DFT results

With PBEsol, we obtain for Ni₉PtRu₂ (P4/mmm) (remark: doubtful: it includes the strain energy of another functional's geometry) a heat of formation of 0.1 eV/atom.

With PBE, we obtain for Cu3Au-type Pt₃Ni (-3.6% (110) biaxial strain, out-of-plane dimension fixed) a near-Fermi-level density of states (DOS, window half-width ≈ 0.4 eV) of 1.354 states/eV per atom and a largest on-site spin moment of 0.793 μB.